{"formula": "trigonal ZrHfCN", "sg": "P3m1", "xc": "PW91", "formation energy [eV/atom]": -1.24}
{"formula": "orthorhombic Ni-Cu-Al compound NiCuAl", "sg": "Imm2", "xc": "DFT (LDA)", "formation energy [eV/atom]": -0.37}
{"formula": "tetragonal lanthanum rhodium silicide LaRhSi3", "sg": "I4mm", "xc": "DFT-r2SCAN", "formation energy [eV/atom]": -0.87}
{"formula": "CsRbO6Br2", "sg": "R3m", "xc": "DFT-r2SCAN", "remark": "doubtful", "formation energy [eV/atom]": -0.75}
{"formula": "GaBP2", "sg": "P3m1", "xc": "DFT (LDA)", "formation energy [eV/atom]": -0.17}
{"formula": "rhombohedral magnesium cadmium selenide MgCdSe2", "sg": "R-3m", "xc": "DFT-PBEsol", "formation energy [eV/atom]": -0.85}
{"formula": "cubic Cu-Ag-Sn compound CuAg2Sn", "sg": "Fm-3m", "xc": "DFT (LDA)", "formation energy [eV/atom]": 0.10}
{"formula": "tetragonal calcium germanide CaGe2", "sg": "I4/mmm", "xc": "DFT-r2SCAN", "formation energy [eV/atom]": -0.20}
{"formula": "YB6", "sg": "Pm-3m", "xc": "DFT-PBE", "formation energy [eV/atom]": -0.40}
{"formula": "MgZn2S3", "sg": "I-4m2", "xc": "DFT-PBEsol", "formation energy [eV/atom]": -1.00}
{"formula": "rock-salt ScSe", "sg": "Fm-3m", "xc": "PET-OMAD-S (machine-learned potential)", "formation energy [eV/atom]": -1.70}
{"formula": "tetragonal Ga2InPSb2", "sg": "I-4m2", "xc": "DFT-r2SCAN", "formation energy [eV/atom]": -0.22}
{"formula": "Zr2TaC2N", "sg": "P-3m1", "xc": "DFT-PBE", "remark": "doubtful: it includes the strain energy of another functional's geometry", "formation energy [eV/atom]": -1.17}
{"formula": "cubic yttrium bismuth arsenide Y4BiAs3", "sg": "Pm-3m", "xc": "PET-OMAD-S (machine-learned potential)", "formation energy [eV/atom]": -1.37}
{"formula": "WMoIrPt", "sg": "Pmm2", "xc": "rVV10", "formation energy [eV/atom]": -0.29}
{"formula": "tetragonal Sr-Cd compound SrCd4", "sg": "I4/mmm", "xc": "DFT-r2SCAN", "formation energy [eV/atom]": -0.27}
{"formula": "orthorhombic In3PSb2", "sg": "Imm2", "xc": "DFT (LDA)", "formation energy [eV/atom]": -0.12}
{"formula": "AlBNP", "sg": "P3m1", "xc": "DFT-PBEsol", "formation energy [eV/atom]": -0.82}
{"formula": "TiAgAl2", "sg": "P4/mmm", "xc": "DFT-r2SCAN", "formation energy [eV/atom]": -0.27}
{"formula": "In2AlAsSb2", "sg": "I-4m2", "xc": "PET-OMat-S (machine-learned potential)", "formation energy [eV/atom]": -0.15}
{"formula": "rhombohedral rubidium indium selenide RbInSe2", "sg": "R-3m", "xc": "DFT-PBEsol", "formation energy [eV/atom]": -0.83}
{"formula": "tetragonal lutetium nickel germanide LuNi2Ge2", "sg": "I4/mmm", "xc": "DFT (LDA)", "remark": "doubtful: it includes the strain energy of another functional's geometry", "formation energy [eV/atom]": -0.69}
{"formula": "rhombohedral sodium bismuth telluride NaBiTe2", "sg": "R-3m", "xc": "rev-vdW-DF2", "formation energy [eV/atom]": -0.56}
{"formula": "cubic potassium lithium iodide KLi3I4", "sg": "Pm-3m", "xc": "PET-OMAD-S (machine-learned potential)", "formation energy [eV/atom]": -1.31}